Calculated properties

Q: What does PBEsol give for the band of the symmetric C-H stretch of CH3 bonded to N (one mode per cell) at the reacting site after the step Si-H* + Hf(NEtMe)4 → Si-NEtMe* + HfH(NEtMe)3 on H-terminated Si(100)-(2×1) (one H per dimer atom) (1.2 nm² surface cell) (remark: the product may have lower forms)?
A: The average length of the bonds undergoing the stretching vibration is 1.110 Å.

Task: estimate the rev-vdW-DF2 result for the band of the Si-O stretch of OH bonded to Si (mixed with the motion of the slab's own bonds; the 3rd highest in wavenumber of 3 such; 2 modes per cell) at the reacting site after the step O-SiHCl2* + H2O → O-SiHCl(OH)* + HCl (earlier: SiHCl3 binds at O-H and loses Cl as HCl) on a-SiO2 terminated by OH at an areal density of 4.1 nm⁻² (1.5 nm² surface cell) (remark: one small patch, and a learned potential made the glass; the product may have lower forms).
Answer: average length of the bonds undergoing the stretching vibration 1.632 Å